Simulation summary

Calculations on BaTaNbF6 (P312) with r2SCAN (remark: doubtful) yield a directionally averaged hole effective mass (harmonic mean) of 0.216 m_0.